Simulation summary

Formula, System, Theory, Net moment [μB per atom]
rutile nickel fluoride, "(001)-plane biaxial strain: +2.4%, cell clamped out of plane", PBE+U, 0.0